francium nickel oxide (FrNiO2) [C2/m] by r2SCAN+U -> nearest-neighbour Ni–O distance 1.78 angstrom, nearest-neighbour Fr–O distance 3.02 angstrom
RbCaMn2Br8 [P-3] by r2SCAN+U+rVV10 -> V/N 32.4 Å3/atom
Sn3SbAs2 [Fmm2], 121Sb Mössbauer spectrum by r2SCAN+rVV10 -> isomer shift at Sb nuclei (InSb standard) -0.92 mm/s, quadrupole coupling eQV_zz at the Sb site 4.31 mm/s, main component Vzz of the EFG tensor at Sb -9.82 ×10²¹ V/m², asymmetry parameter η of the Sb EFG tensor 0.08
cerium yttrium bromide (CeYBr6) [C2/m] by r2SCAN+rVV10 -> hole effective density of states (Nv) at 300 K 3.1e+21 per cm³, energy separation to the next valence band of the same spin 1.78 eV, separation of the valence-band edges of the two spin channels 1.79 eV
gadolinium niobium oxide (Gd3NbO7) [P-1] by r2SCAN -> band gap pressure coefficient -13.0 meV/GPa, calculated volumetric deformation potential of the energy gap 2.04 eV, calculated derivative of the smallest direct gap with respect to ln V 1.87 eV, d ln μ/d ln V of the magnetic moment μ 0.03, bulk modulus of elasticity 158 GPa
Ca3PuHf2N6 [C2/m] by r2SCAN -> E_form -1.68 eV atom⁻¹
rubidium zirconium fluoride (Rb6ZrF12) [R-3] by r2SCAN -> ρλ figure of merit along the worst transport axis 403 ×10⁻¹⁶ Ω m², current spin polarisation P -100 %
C18H16N2O [P-1] by r2SCAN+SOC -> electronic band gap at the r2SCAN+SOC level 2.16 eV
barium rhodium oxide (BaRh2O4) [Pmmn] by r2SCAN -> V/N 14.3 Å3/atom
TeAt [C2/m] by r2SCAN+rVV10 -> E_form -0.02 eV atom⁻¹
Ru2ZnGa2 intermetallic [P4/mbm] by r2SCAN -> ρλ figure of merit along the worst transport axis 282 ×10⁻¹⁶ Ω m²
Ti6PdSn2 intermetallic [P-62m] by r2SCAN -> nearest-neighbour Ti–Pd distance 2.56 angstrom, nearest-neighbour Ti–Sn distance 2.85 angstrom
lithium yttrium neptunium telluride (Li2YNpTe4) [P2/m] by r2SCAN+rVV10 -> nearest-neighbour Li–Te distance 3.02 angstrom, nearest-neighbour Y–Te distance 3.08 angstrom, nearest-neighbour Np–Te distance 3.13 angstrom
scandium [P6_3/mmc] by r2SCAN -> shortest Sc–Sc distance 3.28 angstrom
TaFeNiRu intermetallic [Pmmm] by r2SCAN -> ħω_p 4.77 eV, Fermi velocity vF (rms) 4.95 ×10⁵ m/s, product of resistivity and mean free path 11.4 ×10⁻¹⁶ Ω m², plasma frequency along the direction where it is lowest 4.43 eV, maximum Drude plasma frequency 5.04 eV, product of bulk resistivity and mean free path (ρ0λ) along the optimal axis 10.0 ×10⁻¹⁶ Ω m²
nickel aluminum germanide (Ni14AlGe) [P4/mmm] by r2SCAN -> mean Bader effective charge QB of Ni -0.16 e, mean Bader effective charge QB of Al 2.04 e, mean Bader effective charge QB of Ge 0.19 e